Crystal, Space group, Theory, Calculated maximum gap around the Fermi energy [eV], Calculated occupied-unoccupied gap [eV]
orthorhombic Cd3BeS2Se2, No. 35, r²SCAN+D3(BJ)-ATM, 1.802, 1.802
Ga2Al4PAs5, Cm, HSE06@PBE, 1.921, 1.921